Computed values

Within r2SCAN ΔSCF on HSE06 geometries, a Si atom (bonded to 3 O at 1.65 to 1.66 Å and 1 Si at 2.58 Å; 1.6 Å from the defect's centre; 5.2 Å into the amorphous SiO2 from the interface at the Si face (0001) of 4H-SiC) at an O vacancy (charge 0; 3.9 Å into the amorphous SiO2 from the interface at the Si face (0001) of 4H-SiC) in a stack of nitrided SiO2 on the polar faces of 4H-SiC (remark: atoms' shifts narrowly missed their lab check; one small model of the interface; the frozen core made Si's shifts 12% too large in test molecules) is found to have a Si 2p BE shift vs. the same atom without the defect of -0.93 eV. Within DFT-r2SCAN, the recoil ejection of H from the surface of Si(110) with one H on every top Si atom and 9.6 per nm² of further H added (kick along the outward normal to the H atom, which has 1 H-Si bond to the surface and is outermost, 1.25 nm² cell at 0 K) (remark: Bader's method divides the host's own bonds unreliably) is found to have an average Bader charge on the bonded Si neighbours prior to recoil of 1.24 e. A defect pair of sodium on the magnesium site and gallium on the magnesium site in magnesia (charge -1, spin 1/2, about C2v symmetry, nucleus: Na with 6 O at 2.21 to 2.23 Å, part of the defect, 2.89 Å from the atom with the most spin) was studied in DFT-HSE06 (remark: this charge is never the stable one; the isotropic part lacks core polarization), where its ²³Na A-tensor eigenvalue with the smallest absolute value equals 2.12 MHz, its intermediate-magnitude principal value of the ²³Na hyperfine tensor equals 2.30 MHz and its principal component of the sodium-23 hyperfine interaction with the greatest magnitude equals 3.43 MHz. a-In-Ga-Zn-O (In:Ga:Zn = 2:1:2) containing an O_i defect (at a site where it rests at charge 0 as a peroxide ion, with O bonded to Ga at 1.97 Å, In at 2.24 Å, and O bonded to Zn at 1.98 Å, Zn at 2.00 Å, Zn at 2.43 Å) was studied in DFT-HSE06 (remark: a learned potential made the glass; not checked against measurements, and a related check on crystals missed; a single hole may be bound too weakly; one site in one model; includes a lasting rearrangement of the glass), where its (0/-) charge transition level below the CBM equals 0.39 eV and its (0/-) charge transition level above the VBM equals 1.84 eV. An O atom (bonded to 1 In and 2 Ga; to 2 In and 2 Ga without the defect; 3.65 Å from the defect) at an O vacancy holding two H (charge +2; as one H on metal and a hydroxyl; the missing O was bonded to 3 In and 1 Ga; nearest metals Ga at 2.0 Å, In at 2.1 Å, In at 2.2 Å, In at 2.4 Å and In at 3.6 Å) in In-Ga-O in the amorphous phase (In:Ga at. ratio 3:1) was studied in LAK on r2SCAN geometries (remark: such values missed their lab check; a learned potential made the glass; the sign means little, as η is near 1), where its C_Q (e²qQ/h) of ¹⁷O equals 4.09 MHz. Within r2SCAN ΔSCF, an In atom (with a share of the trapped electrons; neighbours O at 2.08, 2.18, 2.24 and 2.50 Å; nearest metal In at 2.88 Å; 1.33 Å from the defect) at an O vacancy (charge 0; the missing O was bonded to 3 In; nearest metals In at 1.3 Å, In at 1.7 Å, In at 3.4 Å, Zn at 3.5 Å and In at 3.5 Å) in In-Zn-O in the amorphous phase (In:Zn at. ratio 2:1) (remark: not checked against measurements; a learned potential made the glass; the structure isn't a minimum in HSE06; it may ionize in a larger cell; includes a lasting rearrangement of the glass) is found to have an In 3d BE shift vs. mean In BE of the defect-free film of -0.78 eV. In segregant at the O-terminated Rh(111)/SiO2(0001) coincidence interface (SiO2 as α-quartz) (one solute atom per 0.81 nm², matched at 13:4 surface cells, rotated by 13.9°, SiO2 strained by -1.5% and -1.5%) was studied in DFT-r2SCAN (remark: not checked against measurements; an idealized interface, with no sites tried inside the SiO2; the host has moments that may be an artifact; the fracture surfaces are metastable; the bare oxygen-rich face may have a lower form), where its free-surface segregation energy in rhodium, solute on the Rh fracture surface, referenced to a bulk substitutional site (negative if bound) equals -2.02 eV. Within ωB97M-V//r2SCAN+rVV10, CO2 adsorbed on fluorinated wurtzite ZnO(10-10), with 11.9 F per nm² (coverage 0.75 per nm², intact) (remark: not checked against measurements; the surface is metastable, as it has a lower form) is found to have an adsorption energy (negative if bound) of -0.36 eV. the reaction AlH(CH3)2* → Al(CH3)2* + H* on Al-terminated RuAl(100) precovered with 2.5 Me-amd per nm² (1.61 nm² cell, Me-amd: N,N'-dimethylacetamidinate) was studied in optB88-vdW//rev-vdW-DF2 (remark: this method puts whole depositions too far uphill), where its reaction energy with each species adsorbed separately equals 0.59 eV. Within HISS, a vacant nitrogen site in c-boron nitride (net spin 0 μB at charge +3 and 1 μB at charge +2) (remark: this method missed its lab check) is found to have a (3+/2+) charge transition level above the VBM of 1.02 eV and a (3+/2+) charge transition level below the CBM of 5.63 eV. Sc on Al's site next to interstitial N in wurtzite AlN (space group P63mc) (charge +2, spin 1/2, about Cs symmetry, nucleus: Sc with 6 N at 2.00 to 2.34 Å, part of the defect, 2.33 Å from the atom with the most spin) was studied in DFT-HSE06, where its ∫(ρ↑ − ρ↓) dV over the atom's Voronoi cell equals 0.019 electrons, its s-orbital spin population in the atom's PAW sphere equals -0.001 electrons, its integrated p spin density inside the atomic PAW sphere equals -0.001 electrons and its d-orbital spin population in the atom's PAW sphere equals 0.015 electrons. Within PW6B95-D3(BJ)//ωB97X-D3(BJ), the gas-phase protolysis Al(CH3)3 + CH3CH2OH → Al(CH3CH2O)(CH3)2 + CH4 (remark: the same calculation in ωB97M-V missed its lab check on activation energies) is found to have an enthalpic barrier at 298 K from infinitely separated reactants along the singlet reaction path of -22.5 kJ mol⁻¹. Within PBE0-D3(BJ)/SMD//B3LYP-D4, the breaking of the Hf-O bond in a cluster model of HfO2, HfF3-OHf(OH)3, on reaction with H3PO4 in the aqueous phase (3 further explicit waters, etchant at 1 mol/L, a path on which the metal first binds the new group) (remark: this method missed its lab check; in ωB97M-V/SMD it lies below a neighboring minimum, so is no barrier from that side; includes the metal's uptake of water; the metal may hold too few waters; forms with a further bridge, which can be much lower, were left out) is found to have a Gibbs free energy change at 25 °C from the separated reactants to transition state 1 (Hf-O bond-forming step) of -93.8 kJ mol⁻¹. an added carbon atom in amorphous Ta50N32O18 (mean over cells, without zero-point energy) was studied in DFT-r2SCAN (remark: not checked against measurements; a most stable site has a host atom moved to another place, and a lower one may have been missed; a cell of the glass isn't fully settled; a learned potential made the glass), where its dissolution energy at the most stable site, per atom, with diamond as reference equals -1.10 eV. Within HSE06 at r2SCAN's lattice, Cu on Ga's site next to interstitial Li in zinc-blende GaAs (space group F-43m) (charge -1, C3v symmetry) is found to have a defect bond length d_Li-Cu from a single-k-point calculation in the 64-site supercell of 2.392 angstrom. (0001)-oriented wurtzite Al0.67Sc0.33N between short-circuited titanium-terminated TiN(111) electrodes (8 cation planes thick, ordered alloy with zigzag chains of the rarer cation, rock-salt TiN strained to fit the film, abrupt single-domain model, with 1/3 H added for each outermost cation at its top interface, polarized toward the top interface) was studied in r2SCAN+rVV10 (remark: not checked against measurements; the electrode is strained by up to 5.6%), where its normal component of the zero-field polarization for the geometry of the film's central layers, measured from the centrosymmetric layered hexagonal structure equals 110.8 μC/cm², its electric displacement field (D) at the film midplane equals 113.0 μC/cm² and its out-of-plane strain ε_33 at the film's midplane (reference: bulk at the same in-plane lattice) equals 0.6 %. Within detailed balance with unit sticking on rev-vdW-DF2, cyclo-[CH2CH2CH2CH2CH2] on Al-terminated NiAl(100) (remark: this method missed its lab check on binding energies) is found to have a log₁₀ of the desorption rate coefficient in s⁻¹ at 200 °C of 11.6, a log₁₀ of the desorption rate coefficient in s⁻¹ at 300 °C of 12.2 and a log₁₀ of the desorption rate coefficient in s⁻¹ at 400 °C of 12.6. the tetragonal (P42/nmc) phase of ZrO2 doped with Gd on 12.5% of cation sites, with 3.12% of the O sites vacant for charge compensation (clamped to the polar phase's (001) plane at 0% biaxial strain, in its own lowest orientation, one quasi-random Zr28Gd4O62 cell) was studied in HSE06 on r2SCAN+rVV10 geometries (remark: not checked against measurements; a more distorted form of the stress-free polar phase is lower; the tetragonal cell is distorted, and is tetragonal only on average; 4f levels left out), where its ΔE_HOMO relative to the polar Pca2_1 film, aligned at the anions equals -0.04 eV and its ΔE_CBM vs polar Pca21 film (anion alignment) equals 0.43 eV. Within DFT-r2SCAN, Ga_i diffusion in zirconium diboride (space group P6/mmm) (remark: not checked against measurements; a lower path may be missing) is found to have a barrier to long-range 3D migration of 4.72 eV. Within HISS, a-InGaZnO4 with interstitial O (at a site where it rests at charge 0 as a peroxide ion, with O bonded to Ga at 1.87 Å, Zn at 2.24 Å, and O bonded to Zn at 2.02 Å, Zn at 2.17 Å, In at 2.31 Å, Fermi level at the conduction band minimum, against ½O2) (remark: a learned potential made the glass; not checked against measurements, and a related check on crystals missed; a single hole may be bound too weakly; one site in one model) is found to have an energy required to form the defect in charge state -1 of -0.01 eV. Within r2SCAN on HSE06 geometries, La on Zr's site next to Y on Zr's site in HfZrO4 (space group Pc) (polar orthorhombic phase, Hf and Zr in alternate (001) planes, charge -1, spin 1/2, about C1 symmetry, nucleus: O with 1 O at 2.12 Å, 2 Hf at 2.18 to 2.26 Å, 1 Zr at 2.21 Å and 1 Y at 2.38 Å, 2.12 Å from the atom with the most spin) (remark: this charge is never the stable one) is found to have a ¹⁷O quadrupolar coupling constant C_Q of -5.90 MHz and a ∫(ρ↑ − ρ↓) dV over the atom's Voronoi cell of 0.365 electrons. Within RPBE//rev-vdW-DF2, Al(CH3)2* dissociation to Al(CH3)* + CH3* on Ni2Al3(10-11)-Al (remark: this method puts whole depositions too far uphill) is found to have a reaction energy with each species adsorbed separately of -0.75 eV. Within DFT-PBEsol, atomic carbon adsorbed on the (100) surface of titanium mononitride (space group Fm-3m) (unreconstructed, with the step along [010], on the vicinal (501) surface with terraces 10.5 Å wide, one C per 8.4 Å of step, with C in the terrace's middle, bonded to 1 N of the terrace) is found to have a minimum of the 2 distinct heights above the unrelaxed terrace of 1.12 angstrom, an adsorbate height above the unrelaxed terrace (higher of 2 distinct values) of 1.15 angstrom and a nearest C–N separation of 1.32 angstrom. A Zn atom (bonded to 4 O at 1.89 to 2.01 Å) in Ga-Zn-O in the amorphous phase (Ga:Zn at. ratio 1:1) (defect-free, quenched sample 3) was studied in r2SCAN with semicore states (remark: such values missed their lab check; a learned potential made the glass), where its ⁶⁷Zn quadrupolar coupling constant C_Q equals -20.0 MHz. a single Au adatom on Ti(0001) with both in-plane lattice constants reduced by 1.5% was studied in DFT-PBEsol (remark: the program warned about an electronic state), where its nearest-neighbour distance to Ti at the preferred adsorption site equals 2.60 angstrom, its Δz from the clean surface's topmost atom, at the most stable binding site equals 1.90 angstrom and its magnitude of the Hirshfeld atomic spin population N↑ − N↓ of the adatom at the minimum-energy site equals 0.02 μB. Within r2SCAN+rVV10//rev-vdW-DF2, the reaction SiH3CH3* → CH3* + SiH3* on Si-terminated PtSi(011) (axes b < a < c) precovered with 5.1 F per nm² (1.58 nm² cell) (remark: the same calculation in rev-vdW-DF2 missed its lab check on clean surfaces' barriers; it binds differently on the clean surface) is found to have a transition-state energy relative to that on the clean surface, both referenced to the gas phase of 0.96 eV. Within r2SCAN+rVV10, the reaction O-H* + AlMe2Cl → O-AlMe2* + HCl (first ligand exchange) on SiO2(101) (α-cristobalite, 4.9 single silanols/nm²) (1.63 nm² cell) is found to have a ZPVE correction to ΔE‡ referenced to the adsorbed reactants of -0.02 eV, a zero-point energy correction to the transition-state energy relative to the separated reactants of 0.05 eV, a ΔE_ZPE for reactant adsorption before reaction of 0.08 eV and a zero-point energy correction to the reaction energy (separated reactants to separated products) of -0.06 eV. volume diffusion of lanthanum in rhodium was studied in DFT-PBEsol (remark: the same calculation in r2SCAN missed its lab check), where its ΔE_sub of La relative to the most stable La state there equals 0.00 eV and its energy of the La_Rh–v_Rh pair above the most favourable La configuration there equals 0.90 eV. Within harmonic transition-state theory on r2SCAN+rVV10//rev-vdW-DF2, Ta(CH3)3Cl2* + H* → Ta(CH3)3Cl* + HCl* on the N-terminated ε-TaN(10-11) surface (remark: the same calculation in rev-vdW-DF2 missed its lab check on barriers; a much lower path may exist; only an estimate, as no saddle converged; a reactant or product has no intact minimum) is found to have a log10(k_f/s⁻¹) at 200 °C, per site at unit coverages of -15.5, a log10(k_f/s⁻¹) at 300 °C, per site at unit coverages of -10.3 and a log10(k_f/s⁻¹) at 400 °C, per site at unit coverages of -6.7. Hf0.25Zr0.75O2 + 6.25 at.% Y (cation basis), orthorhombic Pbca, antipolar, with 1.56% of O sites empty to balance the dopant charge (stress-free, one quasi-random Zr23Hf7Y2O63 cell) was studied in r2SCAN+rVV10, where its average AIM (Bader) charge of Y equals 2.24 e, its average AIM (Bader) charge of Zr equals 2.69 e, its average AIM (Bader) charge of Hf equals 2.72 e and its average AIM (Bader) charge of O equals -1.35 e. Within r2SCAN+rVV10, Ba/W co-doped tetragonal HfO2 (P42/nmc) with 3.12% Ba and 3.12% W on the cation sites (stress-free, one quasi-random Hf30BaWO64 cell) (remark: this method missed its lab check; the tetragonal cell is distorted, and is tetragonal only on average) is found to have an energy referenced to the polar Pca21 structure of 42.2 meV per formula unit. Within r2SCAN+rVV10//rev-vdW-DF2, the reaction SiH2I2* → SiHI2* + H* on Si-terminated CoSi2(111) precovered with 1.8 PF3 per nm² (1.12 nm² cell) (remark: the same calculation in rev-vdW-DF2 missed its lab check on clean surfaces' barriers; the clean surface's value is doubtful) is found to have a transition-state energy relative to that on the clean surface, both referenced to the gas phase of 0.08 eV.